DFT results

an isolated slab with 8 metal-atom layers built from bulk P42/nmc HfO₂ in the (110) orientation (indexed on a 3.6 × 3.6 × 5.2 Å cell, bare) was studied in r2SCAN+rVV10 (remark: not checked against measurements; it may have no barrier to the lower form; only metastable), where its mean bond length of oxygen with 2 cation neighbours on the face of lower vacuum level E_vac equals 2.02 angstrom, its average Bader charge QB of oxygen with 2 neighbouring cations at the face where the vacuum level is lower equals -1.27 e, its mean bond length of oxygen with 3 cation neighbours on the face of lower vacuum level E_vac equals 2.07 angstrom, its average Bader charge QB of oxygen with 3 neighbouring cations at the face where the vacuum level is lower equals -1.31 e, its mean bond length of oxygen with 4 cation neighbours on the face of lower vacuum level E_vac equals 2.24 angstrom and its average Bader charge QB of oxygen with 4 neighbouring cations at the face where the vacuum level is lower equals -1.34 e.